{"formula": "InGaZnO₄ (amorphous, low density, 4.75 g/cm³)", "case": "O atom (neighbours Ga at 1.87 Å (which has 4 O), In at 2.13 Å (4 O), In at 2.15 Å (4 O); 3.08 Å from the defect) at an O vacancy (charge +1; the missing O was bonded to 1 In, 1 Ga and 1 Zn; nearest metals Zn at 1.9 Å, In at 2.1 Å, Ga at 2.1 Å, Ga at 3.1 Å and Zn at 3.7 Å)", "xc": "DFT-r2SCAN", "remark": "not checked against measurements; a learned potential made the glass; this form is never the stable one in HSE06", "Fermi contact coupling A_iso of ¹⁷O [MHz]": -104, "smallest-magnitude principal value of the ¹⁷O hyperfine tensor [MHz]": -90.0, "oxygen-17 principal hyperfine parameter A of intermediate magnitude [MHz]": -90.0, "¹⁷O HFC tensor principal value of greatest magnitude [MHz]": -131}
{"formula": "wurtzite AlN with Be on 8.33% of the cation sites and Hf on 8.33% of the cation sites", "case": "stress-free, one quasi-random Al40Be4Hf4N48 cell", "xc": "r²SCAN+rVV10", "static dielectric constant perpendicular to c at fixed strain": 8.72, "ε∥(0) for E ∥ c at fixed strain": 13.54}
{"formula": "an N vacancy near the interface of Al2O3 on GaN(0001)", "case": "1.5 Å into the GaN from interface 1, the Ga face, (0001), of GaN against Al2O3, total charge +1, reaction: the N vacancy + H2 → 2 H on its cations", "xc": "DFT-r2SCAN", "remark": "one path at one site in one model; only H's modes are counted; not checked against measurements", "zero-point vibrational energy (ZPVE) correction to the forward barrier height, with H [eV]": -0.088, "ZPE(TS) − ZPE(initial state), D isotope [eV]": -0.063, "ΔZPE‡_rev (H) [eV]": -0.037, "ZPVE correction to the reverse reaction barrier with D [eV]": -0.026, "ZPE(final state) − ZPE(initial state), H isotope [eV]": -0.052, "ΔE_ZPE (reaction, D) [eV]": -0.037}
{"formula": "gaseous InCl(NMe2)", "case": "name: chloro(dimethylamido)indium", "xc": "ωB97M-V without VV10//ωB97X-D3(BJ)", "permanent dipole moment (PDM) [D]": 5.45}
{"formula": "tetragonal tungsten silicide (WSi₂)", "sg": "I4/mmm, tetragonal", "case": "unsupported (101) film with a thickness of 1.78 nm, made, [11̄1̄] transport at 300 K, 18 atomic layers, two Si-terminated surfaces with an as-cut outer Si–W interlayer distance of 0.99 Å", "xc": "DFT-r2SCAN", "remark": "not checked against measurements", "G_ball/W [G₀/nm]": 7.84, "ballistic conductance per unit area [×10¹⁵ S/m²]": 0.341, "area-normalized ballistic conductance relative to bulk": 2.24, "electrical conductivity normalized to the bulk value for the same constant relaxation time": 0.994}
{"formula": "[MoO(OH)₄]- (solvent: water)", "case": "distorted square pyramidal, doublet", "xc": "B3LYP-D4/C-PCM with no outer waters", "Mo–O bond length for the oxo ligand [angstrom]": 1.706, "Mo–OH bond length [angstrom]": 1.979}
{"formula": "OH-terminated amorphous HfO₂ (6.7 OH nm⁻²)", "case": "reaction O-[C6H11]* + HfCl4 → O-HfCl3* + [C6H11]Cl at a full inhibitor layer of 3-hexyne (bound by hexyne + H* → C6H11*; 2.5 per nm²), less one molecule per cell,, A = 1.19 nm², P = 10 Pa", "xc": "transition-state theory on r²SCAN+rVV10", "remark": "not checked against measurements; one patch of a glass that a learned potential made; with estimated vibrations", "log10 of the net turnover frequency in s⁻¹ at 150 °C, neglecting competing reactions": -9.4, "log10 of the net turnover frequency in s⁻¹ at 250 °C, neglecting competing reactions": -5.1, "log10 of the net turnover frequency in s⁻¹ at 350 °C, neglecting competing reactions": -2.2}
{"formula": "surface reaction CH₃N(C)CH_ads → CH₃NCH_ads + C_ads over Rh(111)", "xc": "harmonic transition-state theory on rev-vdW-DF2", "remark": "this method missed its lab check on barriers", "log10 kf(200 °C) in s⁻¹": 5.4, "log10 kf(300 °C) in s⁻¹": 6.7, "log10 kf(400 °C) in s⁻¹": 7.6, "log10 of the reverse rate coefficient in s⁻¹ per surface site at 300 °C, for unit coverages of the reacting species": 2.1}
{"formula": "clean (110) surface of RuAl", "case": "O atom (bonded to N, and to Ru of the surface) of intact adsorbed N2O, coverage 1.00 × 10¹⁴ cm⁻²", "xc": "r²SCAN ΔSCF on r²SCAN+rVV10 geometries", "remark": "its lab check passed, but had no case like this; at best metastable, as a reacted form is lower", "O 1s core-level binding energy (CLBE, Fermi-level reference, aligned to one measured peak) [eV]": 530.21}
{"formula": "chd adsorbed on Si-terminated TiSi(210) (axes b < c < a)", "case": "chd: 1,3-cyclohexadiene", "xc": "optB88-vdW//rev-vdW-DF2", "remark": "the same calculation in rev-vdW-DF2 missed its lab check", "adsorption energy, with more negative values meaning stronger binding [eV]": -1.18, "formation energy relative to CH₄(g) and H₂(g) [eV]": 5.32}
{"formula": "TaGe2", "sg": "P6222", "case": "r2SCAN structure", "xc": "DFT-r2SCAN", "product of bulk resistivity and electron mean free path for current along a, with constant mean free path [×10⁻¹⁶ Ω m²]": 16.2, "ρ₀λ product along c (constant mean free path approximation) [×10⁻¹⁶ Ω m²]": 20.2, "ratio λ/⟨σ⟩ of mean free path to direction-averaged conductivity (constant λ) [×10⁻¹⁶ Ω m²]": 17.3}
{"formula": "bare Ru(0001)", "case": "ethanol adsorbed, 1.01 nm² cell, gas at 10 Pa", "xc": "transition-state theory on optB88-vdW//r²SCAN+rVV10", "remark": "not checked against measurements", "log₁₀ of the equilibrium fractional surface coverage of the undissociated molecule at 250 °C, reactions excluded": -4.4}
{"formula": "aqueous cleavage of the B-N bond of B(OH)2-NHB(NH2)2 (a cluster model of boron nitride) by H3PO4", "case": "3 additional explicit water molecules, 1 M etchant, associative mechanism", "xc": "B3LYP-D4/C-PCM", "remark": "this method missed its lab check", "Gibbs free energy rise ΔG (25 °C, between the two barrier-defining points of ωB97M-V) [kJ/mol]": 30.4}
{"formula": "aqueous reaction of HF with Si(OH)F₂–NHSiH₃ (a molecular model of silicon nitride) to cleave the Si–N linkage", "case": "3 additional explicit water molecules, 1 M etchant, associative mechanism", "xc": "ωB97M-V/SMD//B3LYP-D4", "remark": "this method missed its lab check; ωB97M-V's Si-N barriers are far below those from measured etch rates", "gas-phase electronic energy component of the Gibbs free energy of activation at 25 °C [kJ/mol]": -14.0, "contribution of implicit solvation to the free energy of activation at 25 °C [kJ/mol]": -7.9, "zero-point energy contribution to the Gibbs free energy of activation at 25 °C [kJ/mol]": 4.3, "thermal enthalpy contribution to ΔG‡ at 25 °C [kJ/mol]": -1.6, "-TΔS term in the Gibbs free energy barrier at 25 °C [kJ/mol]": 53.9}
{"formula": "antiparallel HfS₂/ZrS₂ heterobilayer with AbC AcB stacking (HfS₂ on top)", "case": "site order bottom to top, uppercase = anion, coherently strained layers", "xc": "HSE06 on r²SCAN+rVV10 geometries", "remark": "not checked against measurements", "valence band maximum at the Γ point with respect to the top-surface vacuum level [eV]": -7.017, "layer 1 character of the valence-band maximum (bottom layer = 1) [%]": 74, "layer 2 character of the valence-band maximum (bottom layer = 1) [%]": 26, "CBM at M vs. vacuum (top surface) [eV]": -5.101, "layer-projected weight of the conduction band minimum (CBM) on layer 1 from the bottom [%]": 99, "layer-projected weight of the conduction band minimum (CBM) on layer 2 from the bottom [%]": 1}
{"formula": "amorphous oxide with a metal composition of In:Ga:Zn = 1:2:1", "case": "O atom (neighbours Ga at 1.86 Å (which has 5 O), Zn at 1.91 Å (4 O), In at 2.06 Å (5 O); 2.53 Å from the defect) at an O vacancy (charge +2; the missing O was bonded to 1 In and 2 Ga; nearest metals In at 1.8 Å, Ga at 1.9 Å, Ga at 2.2 Å, Ga at 3.5 Å and Zn at 3.7 Å), 1 eV smearing, energy calibration from the experimental ZnO peak position", "xc": "r²SCAN with a full core hole", "remark": "not checked against measurements; a learned potential made the glass; includes a lasting rearrangement of the glass", "maximum cross-section σ_max of the 1st of 5 O K-edge absorption peaks [Mb]": 0.81, "absolute height of the 2nd of 5 peaks in the oxygen K-edge absorption spectrum [Mb]": 0.69, "photoabsorption cross-section σ at the 3rd of 5 O K-edge peaks [Mb]": 0.69, "O K-edge NEXAFS peak height (absolute cross section, 4th of 5 peaks) [Mb]": 0.68, "O K-edge NEXAFS peak height (absolute cross section, 5th of 5 peaks) [Mb]": 0.58}